Calculated properties

AgHg2BS4 (Pmn21), (100) surface, ending in S over Hg and, on the other side, ending in AgBS2 over S
functional: r²SCAN
mean surface energy: 0.21 J/m²
mean tensile surface stress averaged over directions: 0.3 N/m

InGa2Sb3 (#9), (021) facet, top layer In, then Sb and, on the other side, top layer Sb, then Ga
functional: r²SCAN+rVV10
mean surface energy: 0.71 J/m²
mean tensile surface stress averaged over directions: 0.4 N/m

Y3ScAl4 (#123), (001) facet, top layer Y, then Al, Y, Al and Y and, on the other side, top layer Al, then Sc
functional: r²SCAN
mean surface energy: 1.42 J/m²
mean tensile surface stress averaged over directions: 1.4 N/m

CdZnS2 (#122), (001) facet, top layer Cd (out of CdZn), then 2 S and, on the other side, top layer Zn (out of CdZn), then 2 S
functional: r²SCAN
mean surface energy: 0.69 J/m²
mean tensile surface stress averaged over directions: -0.2 N/m

hexagonal palladium silicide, (11-21) facet, top layer PdSi, then 3 Pd and, on the other side, top layer 2 Si, then 2 Pd
functional: r²SCAN
mean surface energy: 1.46 J/m²
mean tensile surface stress averaged over directions: 1.9 N/m

Ba2MnZn2As2O2 (#139), (103) facet, top layer MnO, then Ba and, on the other side, top layer Ba, then Zn
functional: r²SCAN
mean surface energy: 0.70 J/m²
mean tensile surface stress averaged over directions: 1.0 N/m

In2Bi (P63/mmc), (10-10) surface, ending in 2 In over InBi and, on the other side, ending in InBi over InBi
functional: r²SCAN+rVV10
mean surface energy: 0.49 J/m²
mean tensile surface stress averaged over directions: 0.2 N/m

Y4MgZn3 (#47), (011) facet, top layer YZn, then YZn and YZn and, on the other side, top layer YMg, then YZn
functional: r²SCAN
mean surface energy: 1.23 J/m²
mean tensile surface stress averaged over directions: 0.9 N/m

In3AlO6 (#148), (10-11) facet, top layer half a plane of In, then O and O and, on the other side, top layer half a plane of In, then O and InO2
functional: r²SCAN
mean surface energy: 1.55 J/m²
filled surface states above valence top: 1.17 eV
empty surface states below conduction bottom: 0.39 eV
mean tensile surface stress averaged over directions: 1.3 N/m

Pt7Cu (#225), (110) facet, top layer 4 Pt, then Pt3Cu and, on the other side, top layer Pt3Cu, then 4 Pt
functional: r²SCAN
mean surface energy: 2.14 J/m²
mean tensile surface stress averaged over directions: 2.1 N/m

ZnIn4Ga (#97), (110) facet, top layer half a plane of In, then In
functional: r²SCAN
mean surface energy: 0.45 J/m²
mean tensile surface stress averaged over directions: 0.8 N/m

Na2YbCdSb2 (#26), (011) facet, top layer Na, then Na and Sb and, on the other side, top layer Yb, then Sb
functional: r²SCAN+rVV10
mean surface energy: 0.73 J/m²
mean tensile surface stress averaged over directions: 0.4 N/m

CrN (chromium nitride) (#194), (0001) facet, top layer half a plane of N, then Cr and N
functional: r²SCAN
mean surface energy: 2.85 J/m²
mean tensile surface stress averaged over directions: 1.7 N/m

WMo3 (Immm), (011) surface, ending in Mo over Mo and W and, on the other side, ending in Mo over W
functional: r²SCAN
mean surface energy: 3.48 J/m²
mean tensile surface stress averaged over directions: 3.1 N/m

Sc3SnB (#221), (100) facet, top layer ScSn, then Sc2B and, on the other side, top layer Sc2B, then ScSn
functional: r²SCAN
mean surface energy: 1.42 J/m²
mean tensile surface stress averaged over directions: 0.9 N/m

Sr6Nb7O21 (#148), (11-20) facet, top layer NbO, then 2 O and, on the other side, top layer 2 O, then SrNbO, 2 O and SrNb
functional: r²SCAN
mean surface energy: 1.45 J/m²
mean tensile surface stress averaged over directions: 0.5 N/m

TbFe3(BO3)4 (terbium iron borate) (#155), (11-23) facet, top layer O, then 2 O and, on the other side, top layer O, then 3 O
functional: r²SCAN+U
mean surface energy: 1.04 J/m²
filled surface states above valence top: 0.74 eV
empty surface states below conduction bottom: 0.53 eV
mean tensile surface stress averaged over directions: 1.3 N/m

Yb4As3 (I-43d), (100) surface, ending in As over 2 Yb and, on the other side, ending in 2 Yb over 2 As
functional: r²SCAN+rVV10
mean surface energy: 1.28 J/m²
mean tensile surface stress averaged over directions: 0.4 N/m

Ba3SrS4 (#123), (001) facet, top layer BaS, then SrS and, on the other side, top layer BaS, then BaS and SrS
functional: r²SCAN+rVV10
mean surface energy: 0.45 J/m²
filled surface states above valence top: 0.18 eV
mean tensile surface stress averaged over directions: 0.7 N/m

Pr2AlGe6 (#12), (110) facet, top layer 2 Ge, then 2 Ge and, on the other side, top layer Ge, then Pr
functional: r²SCAN
mean surface energy: 0.92 J/m²
mean tensile surface stress averaged over directions: 1.2 N/m

CrPdP (P-62m), (0001) surface, ending in Cr3P over Pd3P2 and, on the other side, ending in Pd3P2 over Cr3P
functional: r²SCAN
mean surface energy: 1.42 J/m²
mean tensile surface stress averaged over directions: 1.1 N/m

Ni3VTe2Se2 (Cmm2), (110) surface, ending in Ni over Te and, on the other side, ending in Te over Se
functional: r²SCAN
mean surface energy: 0.23 J/m²
mean tensile surface stress averaged over directions: 0.2 N/m

LaPd2As2 (#139), (101) facet, top layer La, then Pd and, on the other side, top layer Pd, then As
functional: r²SCAN
mean surface energy: 1.00 J/m²
mean tensile surface stress averaged over directions: 1.3 N/m

SrCu2S2 (Pnma), (100) surface, ending in S over 2 Sr and, on the other side, ending in Cu over Cu and S
functional: r²SCAN
mean surface energy: 0.77 J/m²
filled surface states above valence top: 0.66 eV
mean tensile surface stress averaged over directions: -0.1 N/m